First-principles data

At the revPBE level, lutetium substituting for hafnium (Lu_Hf) in 1T-HfS2 [P-3m1, No. 164] (+3% biaxial strain in the (0001) plane, 1/9 doping) (remark: doubtful: it includes the strain energy of another functional's geometry) shows a substitution energy of 0.56 eV.